First-principles data

| Formula | Symmetry | Functional | Average electron effective mass [m0] |
|---|---|---|---|
| hexagonal Ba2Mg2As2O | P63/mmc | r2SCAN+rVV10 | 0.37 |
| NaYGeCl6 | P-31c | r2SCAN+rVV10 | 5.10 |
| Au4ICl3 | Cmm2 | r2SCAN+rVV10 | 0.96 |
| monoclinic RbAgYF5 | C2/c | r2SCAN | 0.65 |
| C7H8CuIN2O2 | P-1 | r2SCAN+rVV10 | 8.00 |
| trigonal W2MoTe2Se4 | P3m1 | r2SCAN+rVV10 | 0.50 |
| rhombohedral GaAlSb2 | R3m | r2SCAN+rVV10 | 0.07 |
| rhombohedral K3Tl3HgBr8 | R-3m | r2SCAN+rVV10 | 1.10 |
| triclinic K2CdFeCl6 | P-1 | r2SCAN+U+rVV10 | 0.96 |
| monoclinic LiNdP4O12 | C2/c | r2SCAN | 0.58 |
| triclinic C16H8BrClF3NO | P-1 | r2SCAN+rVV10 | 11.00 |
| K2LiGaSb2 | Ibam | r2SCAN+rVV10 | 0.89 |
| orthorhombic GaAm2SbO7 | Imma | r2SCAN | 3.80 |
| monoclinic Sr4Pd4O11 | Pm | r2SCAN | 1.60 |
| triclinic C11H17NO3 | P1 | r2SCAN+rVV10 | 7.40 |
| trigonal KScSnBr6 | P-31c | r2SCAN+rVV10 | 27.00 |